First-principles data

Task: estimate the r²SCAN result for In5Mg (P-6m2, hexagonal).
Answer: interband ε2 (0.5 eV) 293, interband ε2 (0.75 eV) 105, interband ε2 (1 eV) 63, interband ε2 (1.25 eV) 45, interband ε2 (1.5 eV) 28 and interband ε2 (2 eV) 11

Q: What does r²SCAN give for B2CRu2Y2 (C2/m, monoclinic)?
A: The interband ε2 (0.5 eV) is 32, the interband ε2 (0.75 eV) is 22, the interband ε2 (1 eV) is 16, the interband ε2 (1.25 eV) is 13, the interband ε2 (1.5 eV) is 15 and the interband ε2 (2 eV) is 17.

Q: What does r²SCAN give for Mg3PdZn2 (Cmmm)?
A: The interband ε2 (0.5 eV) is 82, the interband ε2 (0.75 eV) is 54, the interband ε2 (1 eV) is 44, the interband ε2 (1.25 eV) is 43, the interband ε2 (1.5 eV) is 32 and the interband ε2 (2 eV) is 15.

Q: What does r²SCAN give for CoCuGa4Sc2 (Amm2, orthorhombic)?
A: The interband ε2 (3 eV) is 15 and the interband ε2 (5 eV) is 11.

Task: estimate the r²SCAN result for C3Mo2Tm2 (C2/m, monoclinic).
Answer: interband ε2 (0.5 eV) 34, interband ε2 (0.75 eV) 33, interband ε2 (1 eV) 25, interband ε2 (1.25 eV) 23, interband ε2 (1.5 eV) 19 and interband ε2 (2 eV) 14

Q: What does r²SCAN give for Sr3Mg2In9 (Immm)?
A: The interband ε2 (3 eV) is 13 and the interband ε2 (5 eV) is 3.3.

Q: What does r²SCAN give for PrAlGe (I41md)?
A: The interband ε2 (3 eV) is 14 and the interband ε2 (5 eV) is 11.

Task: estimate the r²SCAN result for Fe2Ga3Ti3 (P-62m, hexagonal).
Answer: interband ε2 (0.5 eV) 60, interband ε2 (0.75 eV) 44, interband ε2 (1 eV) 35, interband ε2 (1.25 eV) 37, interband ε2 (1.5 eV) 38 and interband ε2 (2 eV) 22

Task: estimate the r²SCAN result for BaPtSi (P2_13, cubic).
Answer: interband ε2 (0.5 eV) 18, interband ε2 (0.75 eV) 16, interband ε2 (1 eV) 18, interband ε2 (1.25 eV) 20, interband ε2 (1.5 eV) 19 and interband ε2 (2 eV) 14

Task: estimate the r²SCAN result for Ag2Au5Zn (I4/mmm, tetragonal).
Answer: interband ε2 (3 eV) 7.4 and interband ε2 (5 eV) 4.3

Q: What does r²SCAN give for AlAuSc2 (P4/mmm, tetragonal)?
A: The interband ε2 (3 eV) is 11 and the interband ε2 (5 eV) is 8.3.

Task: estimate the r²SCAN result for Zr3NiPdAuZn3 (P-6).
Answer: interband ε2 (0.5 eV) 78, interband ε2 (0.75 eV) 33, interband ε2 (1 eV) 26, interband ε2 (1.25 eV) 24, interband ε2 (1.5 eV) 25 and interband ε2 (2 eV) 29

Q: What does r²SCAN give for Au4Cu2La3 (C2/m, monoclinic)?
A: The interband ε2 (3 eV) is 7.1 and the interband ε2 (5 eV) is 6.7.

Q: What does r²SCAN give for HfLaZn2 (P4/mmm, tetragonal)?
A: The interband ε2 (3 eV) is 14 and the interband ε2 (5 eV) is 5.1.

Q: What does r²SCAN give for HfNi2P2Y (P6_3/mmc, hexagonal)?
A: The interband ε2 (0.5 eV) is 24, the interband ε2 (0.75 eV) is 18, the interband ε2 (1 eV) is 14, the interband ε2 (1.25 eV) is 14, the interband ε2 (1.5 eV) is 18 and the interband ε2 (2 eV) is 11.

Q: What does r²SCAN give for AlCuPt (Fdd2, orthorhombic)?
A: The interband ε2 (3 eV) is 11 and the interband ε2 (5 eV) is 8.1.

Task: estimate the r²SCAN result for Cu4Ti2Zn3 (P-3m1, trigonal).
Answer: interband ε2 (3 eV) 12 and interband ε2 (5 eV) 11

Q: What does r²SCAN give for Mg3Pd (Cmcm, orthorhombic)?
A: The interband ε2 (0.5 eV) is 74, the interband ε2 (0.75 eV) is 56, the interband ε2 (1 eV) is 31, the interband ε2 (1.25 eV) is 19, the interband ε2 (1.5 eV) is 20 and the interband ε2 (2 eV) is 12.

Task: estimate the r²SCAN result for Heusler InPd2Ti.
Answer: interband ε2 (3 eV) 12 and interband ε2 (5 eV) 7.3

Task: estimate the r²SCAN result for CuYZr (Cmcm, orthorhombic).
Answer: interband ε2 (0.5 eV) 69, interband ε2 (0.75 eV) 46, interband ε2 (1 eV) 30, interband ε2 (1.25 eV) 27, interband ε2 (1.5 eV) 24 and interband ε2 (2 eV) 19

Task: estimate the r²SCAN result for Ca3Pd2Ag (Cmmm).
Answer: interband ε2 (0.5 eV) 26, interband ε2 (0.75 eV) 29, interband ε2 (1 eV) 38, interband ε2 (1.25 eV) 41, interband ε2 (1.5 eV) 20 and interband ε2 (2 eV) 6.0

Q: What does r²SCAN give for AgAuBaGa2 (Imm2, orthorhombic)?
A: The interband ε2 (0.5 eV) is 23, the interband ε2 (0.75 eV) is 29, the interband ε2 (1 eV) is 33, the interband ε2 (1.25 eV) is 31, the interband ε2 (1.5 eV) is 30 and the interband ε2 (2 eV) is 21.

Task: estimate the r²SCAN result for Fe6GeV (P4/mmm, tetragonal).
Answer: interband ε2 (3 eV) 18 and interband ε2 (5 eV) 8.0

Q: What does r²SCAN give for Sc5Co4Rh (P4/mmm)?
A: The interband ε2 (3 eV) is 14 and the interband ε2 (5 eV) is 12.